Computed values

Calculations on ML NbOBr₂ (structure type: NbOI₂) (under +2% biaxial strain, relaxed from a polar initial structure) with DFT-LDA (remark: not checked against measurements) yield a 2D stress along the metal-oxygen chain axis (positive if tensile) of 2.32 N/m and a 2D stress along the halogen-bridged axis (positive if tensile) of 1.42 N/m.